Calculated properties

[r2SCAN+rVV10] film of WSi2(101) on As2Se3(010): shortest distance across = 2.24 Å, interface dipole = 0.505 eV
[r2SCAN+rVV10] film of BaSe(100) on AgBr(100): work of separation = 0.707 J/m², shortest distance across = 2.60 Å, interface dipole = -1.87 eV
[r2SCAN+rVV10 with HSE06 band edges] Pd(111) deposited on CuAlTe2(110) (remark: this method failed a lab check: a barrier's change between two metals on one substrate): electron barrier = 1.31 eV, hole barrier = 0.804 eV
[r2SCAN] ScTi3N4 (space group Cmmm): density = 5.14 g/cm³, energy above competing phases = 11 meV/atom, cohesive energy = 6.65 eV/atom, states at Fermi level = 0.38 per eV per atom
[r2SCAN+rVV10] film of ZnSe(110) on InGaSb2(100) [zincblende (110)]: work of separation = 0.347 J/m², shortest distance across = 2.57 Å, interface dipole = 0.329 eV
[r2SCAN+rVV10 with HSE06 band edges] ScB2(10-11) deposited on Sr2B2O5(001) (remark: this method failed a lab check: a barrier's change between two metals on one substrate): electron barrier = 1.71 eV, hole barrier = 4.46 eV
[r2SCAN+rVV10] film of Ta2Si(112) on cubic CdSe(111)A (remark: this method failed a lab check: work of separation): work of separation = 1.89 J/m²
[r2SCAN+rVV10] R-3m Bi(0001) on Fd-3m MgAl2O4(111): shortest distance across = 2.21 Å, interface dipole = 2.23 eV